DFT results

Compound	Symmetry	System	Theory	Result
ZnCd₃Te₄	P-43m	-	DFT-PBEsol	bulk modulus K 44 GPa
Hf2Au	I4/mmm	-1.5% biaxial strain in the (001) plane	DFT-PBEsol	lowest optical phonon frequency at Γ (imaginary shown as negative) 88.79 cm^-1
Eu₂Mn₁₂P₇	P-6	-	PBE+U	cell parameter a 9.387 Å; c-axis lattice parameter 3.626 Å
CuCoPtNi	Pmmm	-0.75% (100) biaxial strain	PET-OMat-S (machine-learned potential)	average volume per atom 12 Å3/atom
TaNbC₂	Ama2	-	DFT-PBEsol	D_calc 10.92 g/cm^3; average distance from each atom to its closest neighbor 2.252 Å; cell parameter a 5.714 Å; unit cell dimension b 6.051 Å; c-axis lattice parameter 10.48 Å
SiSn	R-3m	-1% (11-20) biaxial strain	GFN1-xTB (tight binding)	lowest optical phonon frequency at Γ (imaginary shown as negative) 33.93 cm^-1
Sr₂Ni₃F₁₀	C2/m	-	PBE+U	magnetic moment 0.0 Bohr magnetons per atom
InS	-	sheet	HSE06@PBE	computed band gap E_g 2.5 eV